Simulation summary

Crystal  Symmetry  Functional  Remark  Energy of the lowest non-ferromagnetic order relative to the ferromagnetic state [meV per magnetic atom]
LiMnN  P4/nmm  r2SCAN  -  -733
barium cobalt oxide (Ba$_2$Co$_2$O$_5$)  P2$_1$/c, no. 14  r²SCAN+U  -  -202
CrTiO3  R3c  r²SCAN+rVV10  -  69
cadmium iron fluoride (CdFeF$_4$)  C2/c, no. 15  r²SCAN+U  the magnetic order is undecided  0.0
HfMoI$_2$Br$_5$  Pc, no. 7  r²SCAN+U+rVV10  -  -118
FeRuO$_3$F$_2$  Cc, no. 9  r2SCAN  -  -131
Mn5O8  C2/m  r²SCAN+U  -  5.6
barium iron oxide (Ba$_2$FeO$_4$)  Cmce, no. 64  r²SCAN+U  -  1
Ba$_2$MnPoO$_6$  Fm-3m, no. 225  r²SCAN+U  -  -30
niobium vanadium oxide (NbV$_2$O$_6$)  P4$_2$/mnm, no. 136  r2SCAN  -  35.8
manganese indium gallium oxide (MnIn$_2$GaO$_6$)  R3m, no. 160  r2SCAN  -  -74
calcium cobalt oxide (CaCoO$_2$)  Fd-3m, no. 227  r²SCAN+U  -  2.5